DFT results

Within TASK, C on O's site with added H near the interface of amorphous Al2O3 on β-Ga2O3(-201) (3.4 Å into the β-Ga2O3 from interface 1) (remark: one site in one model; shallow levels aren't counted; the passivant doesn't stay bonded at the defect; includes a wider rearrangement of the stack; a more oxidized form may be more stable) is found to have a stable charge with the Fermi level at the VBM of β-Ga2O3 of 5 e and a preferred charge state for Fermi level at CBM (β-Ga2O3) of -1 e.
an O vacancy near the amorphous SiO2/β-Ga2O3(-201) interface (1.0 Å into the β-Ga2O3 from interface 1, at a site bonded to 3 Ga + 1 Si) was studied in HISS (remark: one site in one model; shallow levels aren't counted), where its stable charge with the Fermi level at the VBM of β-Ga2O3 equals 2 e and its preferred charge state for Fermi level at CBM (β-Ga2O3) equals 0.00 e.